{"formula": "HfTiIr4Zn2", "sg": "P4/mmm", "case": "Mn substituting for Ti, 1 in 4", "xc": "PET-OMat-S (machine-learned potential)", "ΔE_sub [eV]": 1.69}
{"formula": "Nb6SnSe8", "sg": "P-3", "case": "S substituting for Se (6-fold site), 1 in 16", "xc": "BEEF-vdW", "remark": "doubtful: it includes the strain energy of another functional's geometry", "ΔE_sub [eV]": -0.60}
{"formula": "Ta2Nb4CN5", "sg": "P-6m2", "case": "Sb substituting for N (site 1 of 3), 1 in 20", "xc": "DFT (r2SCAN)", "ΔE_sub [eV]": 9.85}
{"formula": "MgPtPd2", "sg": "P4/mmm", "case": "Cu substituting for Pd, 1 in 16", "xc": "SevenNet-l3i5 (machine-learned potential)", "ΔE_sub [eV]": 0.08}
{"formula": "face-centered cubic cobalt", "case": "substitutional Cd dopant, 1 in 27", "xc": "DFT (PBEsol)", "ΔE_sub [eV]": 1.26}
{"formula": "AgIn6Au5Sn3", "sg": "P1", "case": "Ga substituting for In (site 1 of 6), 1 in 12", "xc": "DFT-LDA", "remark": "doubtful: it includes the strain energy of another functional's geometry", "ΔE_sub [eV]": 0.18}
{"formula": "SrLaGa2", "sg": "P-1", "case": "Cd substituting for Ga (8-fold site), 1 in 16", "xc": "DFT (PBEsol)", "ΔE_sub [eV]": 0.64}
{"formula": "MoCr2", "sg": "Fd-3m", "case": "Co substituting for Cr, 1 in 16", "xc": "PET-OMat-S (machine-learned potential)", "ΔE_sub [eV]": -0.19}